First-principles data

PBEsol predicts that the (11-20) face of ScZnInO4 (R3m) (slab thickness = 6.8 Å) has an ionization potential (IP) of 5.5 eV.

When SrF2 (Fm-3m) is measured, the ionisation energy is 10.96 eV (printed as work function, Fermi energy plus half the gap). HSE06@PBE predicts that the (010) face of orthorhombic SrF2 (slab thickness = 5.7 Å) has an ionization potential (IP) of 9.2 eV.